Calculated properties

We ran r2SCAN+rVV10 on ordered Cd₀.₅Zn₀.₅Se₀.₅S₀.₅ (No. 24) and found that its bulk modulus is 66 GPa. When LuZnBe(PO₄)F₄ (No. 51) is calculated with HSE, the calculated least direct gap is 6.61 eV. When Mo₁₃N₁₈ (No. 189) is calculated with r²SCAN, the magnetic moment is 0.00 μB per atom. When BaSiBO4F (Cc) is calculated with HSE, the calculated least direct gap is 7.96 eV. We ran r²SCAN on ordered Ti₁₃Ta₁.₅Nb₁.₅N₁₆ (No. 155) and found that its bulk modulus is 302 GPa. When NiZnSi (No. 62) is calculated with r²SCAN, the shear modulus is 58 GPa and the Young's modulus is 152 GPa. We ran r²SCAN on ScGaTe₃ (No. 36) and found that its magnetic moment is 0.00 μB per atom. When SrHf8C2N8 (P2/m) is calculated with r²SCAN, the formation energy is -1.72 eV per atom. We ran r²SCAN on the (100) facet of HgCdTa₂O₇ (No. 74) and found that its surface energy is 1.91 J/m². We ran r²SCAN on the (103) facet of Re₂Fe (No. 139) (remark: on (103), next to Fe and Re) and found that its barrier to splitting adsorbed N2 in r2SCAN is 0.60 eV and its energy of N2's fragments side by side in r2SCAN is -3.25 eV. When FePtAl₂ (No. 123) is calculated with r²SCAN, the volume is 13.4 Å³ per atom. When NaLa₇Zr₆N₁₄ (No. 148) is calculated with r²SCAN, the formation energy is -1.62 eV per atom. We ran r²SCAN on ThRh₃Ag₂ (No. 164) and found that its formation energy is -0.43 eV per atom. We ran r2SCAN+rVV10 on the (112̄0) facet of CsXe₃₄I (No. 187) and found that its ionization energy is 3.74 eV. When Ba₄NiSe₃ (No. 139) is calculated with r2SCAN+rVV10, the density is 5.02 g/cm³, the energy above competing phases is 147 meV/atom and the cohesive energy is 4.39 eV/atom. We ran r2SCAN+rVV10 on aluminum oxyhydroxide (AlO(OH)) (No. 11) and found that its calculated band gap is 6.50 eV. We ran r2SCANh on TlAg₄₇S₂₄ (No. 38) and found that its volume is 20.6 Å³ per atom. When the (110) surface of PbLa2Se4 (I-42d) is calculated with r2SCAN+rVV10, the surface energy is 0.73 J/m². When the (11̄1) facet of Nd₆CuW₂O₁₃Cl₅ (No. 2) is calculated with r2SCAN+rVV10, the surface energy is 0.98 J/m². When LuIn₃O₆ (No. 24) is calculated with r²SCAN, the formation energy is -2.33 eV per atom. We ran HSE on KBiO3 (R-3) and found that its volume is 17.1 Å³ per atom. When RbHf₇N₈ (No. 166) is calculated with r²SCAN, the bulk modulus is 205 GPa. When a neutral vacant Mg site in Mg₂CoNiIr₂ (No. 40) (Mg-rich) is calculated with r²SCAN, the formation energy is 2.79 eV. We ran r2SCAN+D4 on AsTe₂ (No. 12) and found that its formation energy is 0.06 eV per atom.